Computed values

* monoclinic TaIrO₄ [C2/c]: HSE total magnetic moment per atom 0.00 μB/atom
* CaZn3Al2Ta2O12 [Pn-3]: r²SCAN total magnetic moment per atom 0.00 μB/atom
* rhombohedral SnLa₂Se [R3̄m]: r²SCAN total magnetic moment per atom 0.00 μB/atom
* monoclinic MnB₃ [C2/m]: r²SCAN total magnetic moment per atom 0.00 μB/atom
* orthorhombic Cu₃Ni₂Zr [Imm2]: r²SCAN total magnetic moment per atom 0.00 μB/atom
* trigonal PbHg₂Hf₃Sc₃B₈N [P3m1]: r²SCAN total magnetic moment per atom 0.00 μB/atom
* orthorhombic TaO₅As [Pnma]: r²SCAN total magnetic moment per atom 0.00 μB/atom
* rhombohedral Sc₄O₆H₂Se [R3̄m]: vdW-DF-cx total magnetic moment per atom 0.00 μB/atom
* Ta2RuOs [Fm-3m]: r²SCAN+rVV10 (remark: the magnetic order is undecided) total magnetic moment per atom 0.24 μB/atom
* trigonal GdNaCs₂H₂F₄ [P3̄m1]: HSE (remark: the magnetic order is undecided) total magnetic moment per atom 0.70 μB/atom
* monoclinic La₃Ba₅Sb₆ [Pc]: r²SCAN+rVV10 total magnetic moment per atom 0.00 μB/atom
* tetragonal Pt₅Fe₄ [I4/mmm]: r²SCAN total magnetic moment per atom 1.66 μB/atom
* tetragonal Cd₇P₂O₄S₆F₄ [P4̄]: r²SCAN+rVV10 total magnetic moment per atom 0.00 μB/atom
* cubic BaTiO3 [Pm-3m]: r²SCAN+rVV10 total magnetic moment per atom 0.00 μB/atom
* monoclinic Tb₅CsS₈ [C2/m]: r²SCAN+rVV10 (remark: 4f moments left out) total magnetic moment per atom 0.00 μB/atom
* Zr3Os3SiP2 [P-62m]: r²SCAN total magnetic moment per atom 0.00 μB/atom
* cubic FeWGe [F4̄3m]: r²SCAN total magnetic moment per atom 0.00 μB/atom
* triclinic Fe₄Na₃O₈ [P1̄]: r²SCAN+U+rVV10 (remark: the magnetic order is undecided) total magnetic moment per atom 0.60 μB/atom
* monoclinic Ti₇GeO₁₆ [Cm]: r²SCAN total magnetic moment per atom 0.00 μB/atom
* Li4BaAs2 [R-3m]: HSE06+D3 total magnetic moment per atom 0.00 μB/atom
* orthorhombic Co₂GdAsN [Cmcm]: r²SCAN (remark: the magnetic order is undecided) total magnetic moment per atom 0.00 μB/atom
* hexagonal AlGdO₃ [P6₃/mmc]: r²SCAN total magnetic moment per atom 0.00 μB/atom
* triclinic Pd₂ZnCdSm₄O₁₂ [P1̄]: r²SCAN (remark: 4f moments left out) total magnetic moment per atom 0.00 μB/atom
* tetragonal TiZr₄N₅ [I4/m]: r²SCAN total magnetic moment per atom 0.00 μB/atom
* trigonal Al₃₅N₃₆H₃ [P3m1]: r²SCAN total magnetic moment per atom 0.00 μB/atom
* cubic AlNi₂O₄ [Fd3̄m]: r²SCAN (remark: the magnetic order is undecided) total magnetic moment per atom 0.43 μB/atom
* tetragonal Al₂InRh₃ [P4/mmm]: r²SCAN total magnetic moment per atom 0.00 μB/atom
* orthorhombic Cd₅Y₂O₈ [Immm]: r²SCAN total magnetic moment per atom 0.00 μB/atom
* monoclinic HfCuKSe₃ [P2₁/m]: r²SCAN total magnetic moment per atom 0.00 μB/atom
* NdTm3S6 [P21/m]: r²SCAN (remark: 4f moments left out) total magnetic moment per atom 0.00 μB/atom
* tetragonal Hf₅H₄S₂ [I4/mmm]: r²SCAN total magnetic moment per atom 0.00 μB/atom
* triclinic Mo₄UAl₃O₂₀ [P1̄]: r²SCAN (remark: the magnetic order is undecided) total magnetic moment per atom 0.00 μB/atom